Calculated properties

α-Al<sub>2</sub>O<sub>3</sub>, Mg<sub>Al</sub>-Ca<sub>Al</sub> by hybrid DFT (HSE06) => (-1/0) acceptor level above the valence band 1.28 eV, (-1/0) acceptor level below the conduction band 6.83 eV, (-2/-1) double acceptor level above the valence band 1.79 eV, (-2/-1) double acceptor level below the conduction band 6.32 eV
tetragonal BaTiO<sub>3</sub> in P4mm, V<sub>Ti</sub> defect by hybrid DFT (HSE06) (remark: By its imaginary polar vibration the perfect crystal would distort at 0 K, and these numbers are for the undistorted form) => (-4/+1) transition level above the valence band 0.96 eV, (-4/+1) transition level below the conduction band 2.39 eV
quartz-type GeO<sub>2</sub>, Si<sub>Ge</sub>-Al<sub>Ge</sub> by DFT (r2SCAN) => (0/+1) donor level above the valence band -0.07 eV, (-1/0) acceptor level above the valence band 0.87 eV
HfSiO4 in I41/amd, N on O's site next to interstitial H by hybrid DFT (HSE06) (remark: N_O–H_i(+6) may not be converged; the host may rearrange around N_O–H_i(+6)) => (+2/+6) transition level above the valence band 0.61 eV, (+2/+6) transition level below the conduction band 6.63 eV
monoclinic TmMoO<sub>4</sub>F in C2/m, Nb<sub>Mo</sub> defect by r2SCAN with HSE06 band edges (remark: further charges may be stable; 4f levels left out) => (-1/0) acceptor level above the valence band 1.60 eV, (-1/0) acceptor level below the conduction band 3.62 eV
orthorhombic BaGe<sub>2</sub>O<sub>5</sub> in Cmce, Cl<sub>O</sub> defect, 8e site (0.25, 0.25, 0.25) by DD-RSH-CAM => (0/+1) donor level above the valence band 5.49 eV, (0/+1) donor level below the conduction band 0.02 eV
orthorhombic Ca<sub>2</sub>TiO<sub>4</sub> in Pnma, Nb<sub>Ti</sub> defect by DD-RSH-CAM => (0/+1) donor level above the valence band 5.81 eV, (0/+1) donor level below the conduction band 1.84 eV, (-1/0) acceptor level above the valence band 7.23 eV, (-1/0) acceptor level below the conduction band 0.42 eV
triclinic ordered Sb<sub>2</sub>Se<sub>0.75</sub>S<sub>2.25</sub> in P-1, H<sub>i</sub> defect by DD-RSH-CAM => (-1/+1) transition level above the valence band 1.16 eV, (-1/+1) transition level below the conduction band 0.50 eV
monoclinic ZnSiAsP in Cc, O<sub>P</sub> defect by hybrid DFT (HSE06) => (-1/+1) transition level above the valence band 1.22 eV, (-1/+1) transition level below the conduction band 0.59 eV
AgCuGa2Te2Se2 in C2, Ga vacancy, site 2b at 0 0.27 0.5 by r2SCAN+rVV10 with HSE06 band edges (remark: further charges may be stable) => (-3/-2) triple acceptor level above the valence band 0.70 eV, (-3/-2) triple acceptor level below the conduction band 0.49 eV
tetragonal AgCu₂PSe₄ in I4̄2m, tetragonal, substitutional Tb on the Ag site by DD-RSH-CAM (remark: further charges may be stable; 4f levels left out) => (+1/+2) double donor level above the valence band 0.83 eV, (+1/+2) double donor level below the conduction band 0.73 eV, (0/+1) donor level above the valence band 0.91 eV, (0/+1) donor level below the conduction band 0.66 eV
MgCN2 in P63/mmc, Sc on Mg's site by DD-RSH-CAM (remark: further charges may be stable) => (-1/+1) transition level above the valence band 5.02 eV, (-1/+1) transition level below the conduction band 1.59 eV
monoclinic Cu<sub>2</sub>HgSiTe<sub>2</sub>S<sub>2</sub> in C2, V<sub>Hg</sub> defect by DD-RSH-CAM => (-2/-1) double acceptor level above the valence band 0.59 eV, (-2/-1) double acceptor level below the conduction band 0.70 eV
MgGeP2 in I-42d, Sb on Ge's site by hybrid DFT (HSE06) => (0/+1) donor level above the valence band 1.77 eV, (0/+1) donor level below the conduction band 0.33 eV, (-1/0) acceptor level above the valence band 1.88 eV, (-1/0) acceptor level below the conduction band 0.22 eV
cubic Ni<sub>2</sub>Sc<sub>2</sub>O<sub>7</sub> in Fd-3m, V<sub>Ni</sub> defect by hybrid DFT (HSE06) => (+3/+4) transition level above the valence band 0.52 eV, (+3/+4) transition level below the conduction band 1.48 eV
orthorhombic CsTaB<sub>2</sub>O<sub>6</sub> in Pmn2<sub>1</sub>, Be<sub>B</sub> defect by r2SCAN with HSE06 band edges (remark: further charges may be stable) => (-1/0) acceptor level above the valence band 1.42 eV, (-1/0) acceptor level below the conduction band 3.52 eV
pyrochlore Y<sub>2</sub>Ge<sub>2</sub>O<sub>7</sub> in Fd-3m, V<sub>O</sub> defect, site (0.42, 0.12, 0.12), multiplicity 48, Wyckoff letter f by r2SCAN with HSE06 band edges (remark: further charges may be stable) => (0/+2) transition level above the valence band 3.42 eV, (0/+2) transition level below the conduction band 1.77 eV, (-1/0) acceptor level above the valence band 5.02 eV, (-1/0) acceptor level below the conduction band 0.17 eV, (-2/-1) double acceptor level above the valence band 5.15 eV, (-2/-1) double acceptor level below the conduction band 0.04 eV
Na2Sb4O7 in C2/c, interstitial H by DD-RSH-CAM => (-1/+1) transition level above the valence band 3.66 eV, (-1/+1) transition level below the conduction band 1.54 eV
orthorhombic YCuS<sub>2</sub> in Pnma, H<sub>i</sub> defect by hybrid DFT (HSE06) => (-1/+1) transition level above the valence band 1.61 eV, (-1/+1) transition level below the conduction band 1.06 eV
monoclinic Al<sub>2</sub>Se<sub>3</sub> in Cc, Se<sub>i</sub> defect by r2SCAN+rVV10 with HSE06 band edges => (0/+2) transition level above the valence band 0.41 eV, (0/+2) transition level below the conduction band 2.56 eV, (-2/0) transition level above the valence band 2.47 eV, (-2/0) transition level below the conduction band 0.50 eV
orthorhombic CuHg<sub>2</sub>InS<sub>4</sub> in Pmn2<sub>1</sub>, V<sub>Hg</sub> defect by r2SCAN with HSE06 band edges => (-2/0) transition level above the valence band 0.24 eV, (-2/0) transition level below the conduction band 0.48 eV
4H-SiC, Al<sub>Si</sub> defect, on the 2b lattice site, (x, y, z) = (1/3, 2/3, 0.25) by hybrid DFT (HSE06) (remark: further charges may be stable) => (-1/0) acceptor level above the valence band 0.53 eV, (-1/0) acceptor level below the conduction band 2.62 eV; vs experiment: SiC (4H, P63mc): defect level above the valence band 0.23 eV (for Al, acceptor), defect level above the valence band 0.2 eV (for Al, acceptor)
rhombohedral CdGaSbSe in R3m, V<sub>Sb</sub> defect by r2SCAN+rVV10 with HSE06 band edges (remark: further charges may be stable) => (-1/+1) transition level above the valence band 0.31 eV, (-1/+1) transition level below the conduction band 0.66 eV, (-3/-1) transition level above the valence band 0.74 eV, (-3/-1) transition level below the conduction band 0.23 eV
beta-Si<sub>3</sub>N<sub>4</sub>, P<sub>Si</sub>-O<sub>N</sub> by hybrid DFT (HSE06) => (0/+2) transition level above the valence band 1.80 eV, (0/+2) transition level below the conduction band 3.98 eV, (-2/0) transition level above the valence band 4.53 eV, (-2/0) transition level below the conduction band 1.25 eV